First-principles data

| formula | symmetry | system | functional | surface energy [J m⁻²] |
|---|---|---|---|---|
| (102)-oriented GdCu2Sn2 surface | P4/nmm, No. 129 | terminated by Cu over Gd | r²SCAN | 0.91 |
| (001)-oriented Ag2Mg2SeO6 surface | C2/m, No. 12 | terminated by a half-occupied layer of Ag over 3 O | r²SCAN | 0.99 |
| Ba3GeO5 | I4/mcm | (100) surface, ending in Ba over 2 O | r²SCAN | 0.77 |
| Ca3Pt4Si4 | Immm | (010) surface, ending in Ca3Pt4Si4 over Ca3Pt4Si4 | r²SCAN | 1.11 |
| (001)-oriented perovskite cupric selenite surface | - | terminated by O over 2 O | r²SCAN | 0.23 |
| (10-1)-oriented Zr2TaC2 surface | C2/c, No. 15 | terminated by Zr2TaC2 over Zr2TaC2 | r²SCAN | 1.99 |
| (110)-oriented LaAuSe2 surface | Pbcm, No. 57 | terminated by 2 Se over LaSe | r²SCAN+rVV10 | 0.71 |
| ScPt2In | Fm-3m | (110) surface, ending in ScPt2In over ScPt2In | r²SCAN | 1.15 |
| (100)-oriented C15 GdAl2 surface | - | terminated by a half-occupied layer of Gd over 2 Al | r²SCAN | 1.42 |
| (100)-oriented ZrSnBi surface | P4/nmm, No. 129 | terminated by a half-occupied layer of ZrSnBi over ZrSnBi | r²SCAN+rVV10 | 1.32 |
| (10-10)-oriented NiPtIrO6 surface | P-31c, No. 163 | terminated by PtO2 (out of PtIrO4) over IrO2 (out of PtIrO4) and Ni2O4 | r²SCAN | 1.53 |
| (101)-oriented CH5B9Br5Cs surface | P4/nmm, No. 129 | terminated by H over H | r²SCAN+rVV10 | 0.12 |
| (010)-oriented orthorhombic lithium superoxide surface | - | terminated by O over Li | r²SCAN | 0.53 |
| (01-12)-oriented L11 PtCu surface | R-3m, No. 166 | terminated by PtCu over PtCu | r²SCAN | 1.71 |
| (100)-oriented Ag2SnTe2S surface | Cmc21, No. 36 | terminated by Te over Ag | r²SCAN+rVV10 | 0.23 |
| (001)-oriented Ba2ZnB6O12 surface | P-1, No. 2 | terminated by Zn over O | r²SCAN | 0.18 |
| (201)-oriented orthorhombic plumbous oxide surface | - | terminated by Pb over a half-occupied layer of O and Pb | r²SCAN+rVV10 | 0.40 |
| vacancy-ordered double perovskite Cs2TeCl6 | Fm-3m | (331) surface, ending in 2 Cl (out of CsCl3) over CsCl (out of CsCl3) and Te | r²SCAN+rVV10 | 0.19 |
| (01-1)-oriented Y4Hf3O12 surface | P-1, No. 2 | terminated by O over O, O, O and O | r²SCAN | 1.08 |
| (0001)-oriented LuIr3B2 surface | P6/mmm, No. 191 | terminated by a half-occupied layer of LuB2 over 3 Ir | r²SCAN | 2.40 |
| (100)-oriented WMo2O6 surface | P42/mnm, No. 136 | terminated by O over 2 O | r²SCAN+U | 1.54 |
| (131)-oriented Hf6N5 surface | C2/m, No. 12 | terminated by Hf6N5 over Hf6N5 | r²SCAN | 1.63 |
| (111)-oriented B2 ScPt surface | Pm-3m, No. 221 | terminated by a half-occupied layer of Pt over Sc | r²SCAN | 1.46 |
| (111)-oriented HgSnSe surface | Cmme, No. 67 | terminated by a half-occupied layer of Hg over Sn | r²SCAN+rVV10 | 0.45 |
| GdReB4 | Pbam | (041) surface, ending in 2 B over GdReB2 | r²SCAN | 2.35 |
| (112)-oriented orthorhombic chromium(III) vanadate surface | Cmcm, No. 63 | terminated by 2 O over O | r²SCAN+U | 1.04 |
| (001)-oriented NpSi surface | Cmcm, No. 63 | terminated by Si over 2 Np | r²SCAN | 1.36 |
| (10-10)-oriented CaIn2P2 surface | P63/mmc, No. 194 | terminated by In (out of InP) over P (out of InP) and Ca | r²SCAN | 0.76 |
| (111)-oriented NbAu surface | Cmme, No. 67 | terminated by Au over Nb | r²SCAN | 1.78 |
| (111)-oriented Ca2Pt6B surface | Fm-3m, No. 225 | terminated by CaPt3 over B | r²SCAN | 1.47 |
| (100)-oriented BaLa2O4 surface | Pnma, No. 62 | terminated by a half-occupied layer of Ba over O | r²SCAN | 0.82 |
| (001)-oriented Nb5Ni4P4 surface | I4/m, No. 87 | terminated by Nb5Ni4P4 over Nb5Ni4P4 | r²SCAN | 2.53 |